r2SCAN meta-GGA predicts that ordered LiTa₀.₅Nb₀.₅O₃ (space group R3) has a G-modulus of 79 GPa and an elastic modulus (E) of 196 GPa. r2SCAN meta-GGA predicts that ZnGa₂SnN₄ (space group Cmc2₁) has a G-modulus of 90 GPa and an elastic modulus (E) of 230 GPa. r2SCAN meta-GGA gives Li₄Cu₂Zn₇Al₄Se₁₆ (space group I4̄2m) a G-modulus of 26 GPa and an elastic modulus (E) of 68 GPa. r2SCAN meta-GGA predicts that LuZr₂As₃ (space group P3̄m1) has a G-modulus of 69 GPa and an elastic modulus (E) of 171 GPa. r2SCAN meta-GGA gives LiScCuAl (space group F4̄3m) a G-modulus of 70 GPa and an elastic modulus (E) of 165 GPa. r2SCAN+rVV10 predicts that Ca₂SbI (space group R3̄m) has a G-modulus of 18 GPa and an elastic modulus (E) of 44 GPa. r2SCAN meta-GGA predicts that LiZn₈GaSe₂S₈ (space group P2₁) has a G-modulus of 32 GPa and an elastic modulus (E) of 83 GPa. r2SCAN meta-GGA predicts that scandium(III) telluride (Sc₂Te₃) (space group Fddd) has a G-modulus of 26 GPa and an elastic modulus (E) of 64 GPa. r2SCAN meta-GGA gives Co3InN (space group Pm-3m) a G-modulus of 106 GPa and an elastic modulus (E) of 272 GPa. DFT (PBEsol) predicts that TbCrSi (space group P4/nmm) has a G-modulus of 42 GPa and an elastic modulus (E) of 109 GPa. r2SCAN+rVV10 gives Sn2Se3 (space group R-3m) a G-modulus of 17 GPa and an elastic modulus (E) of 44 GPa. r2SCAN+rVV10 predicts that ordered Tl₄Al₂SiTe₁.₅Se₅.₅ (space group P1) has a G-modulus of 7 GPa and an elastic modulus (E) of 18 GPa. r2SCAN meta-GGA gives ordered Mg₀.₆Zn₀.₄O (space group I4/mmm) a G-modulus of 107 GPa and an elastic modulus (E) of 267 GPa. r2SCAN meta-GGA predicts that Hf₂Mo₃N₆ (space group P6₃/mcm) has a G-modulus of 133 GPa and an elastic modulus (E) of 342 GPa. DFT (PBEsol) gives Tl₄Hf₃O₁₂ (space group P1̄) a G-modulus of 51 GPa and an elastic modulus (E) of 136 GPa. r2SCAN meta-GGA gives LiBaZnInF₆ (space group F4̄3m) a G-modulus of 31 GPa and an elastic modulus (E) of 82 GPa.